Computed values

Pb2OF2 (Pnma) by r2SCAN+rVV10 => formation energy -2.05 eV/atom